ZnO (hexagonal, P63mc) with 2.78% P occupancy on the Zn site (1.2×10²¹ cm⁻³), neutral dopant array, unrelaxed cell (undoped r2SCAN lattice), site symmetry m, SOC off
functional: LAK on r2SCAN geometries
remark: not checked against measurements; another form is close in energy, and other methods may prefer it
conduction band edge shift ΔEc on doping (lowest split level): -1.165 eV
spectral weight of the lowest level formed by splitting of the conduction band edge Ec: 16 %
change in energy on doping of the second-lowest level arising from the conduction band edge splitting: 0.254 eV
fraction of conduction-band-edge spectral weight in the second lowest of the split levels: 76 %

AlN (hexagonal, P63mc) with 2.78% In occupancy on the Al site (1.3×10²¹ cm⁻³), neutral dopants in a periodic supercell, undoped r2SCAN lattice parameters, without SOC
functional: TASK on r2SCAN geometries
remark: not checked against measurements
conduction band edge shift ΔEc on doping (lowest split level): -0.325 eV
spectral weight of the lowest level formed by splitting of the conduction band edge Ec: 87 %
change in energy on doping of the second-lowest level arising from the conduction band edge splitting: 0.928 eV
fraction of conduction-band-edge spectral weight in the second lowest of the split levels: 12 %

Nb_Zn-doped MgZnO2 (Pmc21) at 12.5% site fraction, 2.6×10²¹ Nb/cm³, long-range-ordered alloy, q = 0 dopant with periodic images, r2SCAN lattice of the undoped host, site point group m, no SOC
functional: DFT-r2SCAN
remark: not checked against measurements; the host is distorted throughout the cell; another form is close in energy, and other methods may prefer it; the conduction band edge is ill-defined
doping-induced shift ΔE of the lowest sublevel of the split CB edge for minority-spin electrons: -0.776 eV
spectral wt. (lowest CB-edge sublevel, minority spin): 55 %
dopant-induced shift ΔE of the second-lowest sublevel of the minority-spin conduction-band edge: 1.358 eV
2nd-lowest Ec sublevel spectral weight (minority spin): 31 %

chlorine-doped 2H-MoSe2 (P63/mmc) at a doping level of 5.0×10²⁰ atoms/cm³ (1.56% Se-site substitution), 3D bulk layered phase, charge-neutral ordered dopants, undoped r2SCAN+rVV10 cell, 3m dopant site, no spin-orbit
functional: r2SCAN on r2SCAN+rVV10 geometries
remark: not checked against measurements; another form is close in energy, and other methods may prefer it
conduction band edge shift ΔEc on doping (lowest split level): -0.068 eV
spectral weight of the lowest level formed by splitting of the conduction band edge Ec: 60 %
change in energy on doping of the second-lowest level arising from the conduction band edge splitting: -0.010 eV
fraction of conduction-band-edge spectral weight in the second lowest of the split levels: 32 %

Ge_Ti-doped cubic SrTiO3 (Pm-3m) at 12.5% Ti-site occupancy (2.1×10^21 cm^-3), neutral dopants in a periodic supercell, undoped r2SCAN lattice parameters, without SOC
functional: DFT-r2SCAN
remark: not checked against measurements
conduction band edge shift ΔEc on doping (lowest split level): -26.558 eV
spectral weight of the lowest level formed by splitting of the conduction band edge Ec: 8 %
change in energy on doping of the second-lowest level arising from the conduction band edge splitting: 0.059 eV
fraction of conduction-band-edge spectral weight in the second lowest of the split levels: 67 %
doping-induced shift of the third-lowest sublevel of the split conduction band edge: 0.447 eV
spectral weight of the third-lowest level of the split bottom of the conduction band: 22 %

F-43m AlP containing 7.6×10²⁰ cm⁻³ of Ge_P defects (3.12% of P sites), non-SOC calculation, ordered array of charge-neutral dopants, undoped r2SCAN cell parameters, dopant point group -43m
functional: DFT-r2SCAN
remark: not checked against measurements; another form is close in energy, and other methods may prefer it; its carriers are neither clearly free nor bound
doping-induced shift ΔE of the lowest sublevel of the split CB edge for minority-spin electrons: 0.010 eV
spectral wt. (lowest CB-edge sublevel, minority spin): 33 %
dopant-induced shift ΔE of the second-lowest sublevel of the minority-spin conduction-band edge: 0.051 eV
2nd-lowest Ec sublevel spectral weight (minority spin): 66 %

InGaZnO4 (R3m) with [Pb_Zn] = 7.7×10²⁰ cm⁻³ (6.25% of all Zn sites), layered Ga/Zn ordering, periodically repeated neutral impurities of Cs symmetry, r2SCAN lattice of the pure host crystal, spin-orbit coupling not included
functional: DFT-r2SCAN
remark: not checked against measurements; the conduction band edge is ill-defined
conduction band edge shift ΔEc on doping (lowest split level): -0.773 eV
spectral weight of the lowest level formed by splitting of the conduction band edge Ec: 39 %
change in energy on doping of the second-lowest level arising from the conduction band edge splitting: 0.391 eV
fraction of conduction-band-edge spectral weight in the second lowest of the split levels: 60 %

O-doped InAlP2 (P4̅m2), 3.12% O_P, 6.8×10²⁰ cm⁻³, ordered alloy, periodically repeated neutral dopants, lattice constants fixed at the undoped r2SCAN values, no SOC
functional: DFT-r2SCAN
remark: not checked against measurements
shift ΔE of the lowest CBM-derived majority-spin level upon doping: 0.035 eV
majority-spin spectral weight of the lowest CBM sublevel: 50 %
doping-induced shift of the second-lowest sublevel of the split conduction band edge (majority spin): 0.119 eV
spectral weight of the second-lowest component of the split conduction band edge, spin majority: 37 %

InP (F-43m) with F on 3.12% of the P sites (6.1×10²⁰ cm⁻³), periodic array of neutral dopants, at the undoped r2SCAN+rVV10 lattice, site symmetry mm2, no spin-orbit coupling
functional: HSE06 on r2SCAN geometries
remark: not checked against measurements; another form is close in energy, and other methods may prefer it
conduction band edge shift ΔEc on doping (lowest split level): -1.989 eV
spectral weight of the lowest level formed by splitting of the conduction band edge Ec: 9 %
change in energy on doping of the second-lowest level arising from the conduction band edge splitting: 0.168 eV
fraction of conduction-band-edge spectral weight in the second lowest of the split levels: 82 %

R3m γ-InSe with 3.12% Ge_In (Ge concentration 5.3×10²⁰ cm⁻³), bulk layered, fixed cell of the undoped crystal (r2SCAN+rVV10), periodic neutral dopants, upper-half site (along z) with 3 Se and 1 In nearest neighbors, 3m site, SOC excluded
functional: r2SCAN on r2SCAN+rVV10 geometries
remark: not checked against measurements; another form is close in energy, and other methods may prefer it; its carriers are neither clearly free nor bound; the conduction band edge is ill-defined
shift ΔE of the lowest CBM-derived majority-spin level upon doping: -0.277 eV
majority-spin spectral weight of the lowest CBM sublevel: 67 %
doping-induced shift of the second-lowest sublevel of the split conduction band edge (majority spin): 0.377 eV
spectral weight of the second-lowest component of the split conduction band edge, spin majority: 31 %

Si-substituted GaAlAs2 (P-4m2, 6.25% of the As sublattice, dopant concentration 1.4×10²¹ cm⁻³), ordered alloy, periodically repeated neutral dopants, lattice constants fixed at the undoped r2SCAN values, no SOC
functional: DFT-r2SCAN
remark: not checked against measurements
conduction band edge shift ΔEc on doping (lowest split level): 0.062 eV
spectral weight of the lowest level formed by splitting of the conduction band edge Ec: 50 %
change in energy on doping of the second-lowest level arising from the conduction band edge splitting: 0.174 eV
fraction of conduction-band-edge spectral weight in the second lowest of the split levels: 48 %

F-43m ZnTe containing 2.8×10²⁰ cm⁻³ of Br_Te defects (1.56% of Te sites), periodic impurity array (q = 0), undoped r2SCAN+rVV10 latt. params., w/o SOC
functional: TASK on r2SCAN geometries
remark: not checked against measurements
conduction band edge shift ΔEc on doping (lowest split level): -0.167 eV
spectral weight of the lowest level formed by splitting of the conduction band edge Ec: 66 %
change in energy on doping of the second-lowest level arising from the conduction band edge splitting: 0.119 eV
fraction of conduction-band-edge spectral weight in the second lowest of the split levels: 30 %

P-4m2 GaAlAs2 with 6.8×10²⁰ Se atoms/cm³ occupying 3.12% of the As positions, ordered alloy, periodically repeated neutral dopants, lattice constants fixed at the undoped r2SCAN values, no SOC
functional: TASK on r2SCAN geometries
remark: not checked against measurements
conduction band edge shift ΔEc on doping (lowest split level): -0.142 eV
spectral weight of the lowest level formed by splitting of the conduction band edge Ec: 43 %
change in energy on doping of the second-lowest level arising from the conduction band edge splitting: -0.053 eV
fraction of conduction-band-edge spectral weight in the second lowest of the split levels: 49 %

F-43m AlP containing 7.6×10²⁰ cm⁻³ of C_P defects (3.12% of P sites), neutral dopants in a periodic supercell, undoped r2SCAN lattice parameters, without SOC
functional: DFT-r2SCAN
remark: not checked against measurements
conduction band edge shift ΔEc on doping (lowest split level): 0.035 eV
spectral weight of the lowest level formed by splitting of the conduction band edge Ec: 66 %
change in energy on doping of the second-lowest level arising from the conduction band edge splitting: 0.126 eV
fraction of conduction-band-edge spectral weight in the second lowest of the split levels: 33 %

P-4m2 GaAlAs2 with 3.4×10²⁰ C atoms/cm³ occupying 3.12% of the Ga positions, ordered alloy, periodically repeated neutral dopants, lattice constants fixed at the undoped r2SCAN values, no SOC
functional: LAK on r2SCAN geometries
remark: not checked against measurements; the conduction band edge is ill-defined
shift ΔE of the lowest CBM-derived majority-spin level upon doping: -1.013 eV
majority-spin spectral weight of the lowest CBM sublevel: 11 %
doping-induced shift of the second-lowest sublevel of the split conduction band edge (majority spin): -0.057 eV
spectral weight of the second-lowest component of the split conduction band edge, spin majority: 44 %
majority-spin shift of the third-lowest conduction-band-edge sublevel upon doping: 0.085 eV
share of spectral weight in the third-lowest sublevel of the split CBM, majority spin: 26 %

InAs (F-43m) with a substitutional lead concentration of 1.1×10²¹ cm⁻³ (6.25% of the indium sublattice), periodic impurity array (q = 0), undoped r2SCAN+rVV10 latt. params., w/o SOC
functional: LAK on r2SCAN geometries
remark: not checked against measurements; its carriers are neither clearly free nor bound; the conduction band edge is ill-defined
shift ΔE of the lowest CBM-derived majority-spin level upon doping: -0.392 eV
majority-spin spectral weight of the lowest CBM sublevel: 78 %
doping-induced shift of the second-lowest sublevel of the split conduction band edge (majority spin): 0.768 eV
spectral weight of the second-lowest component of the split conduction band edge, spin majority: 20 %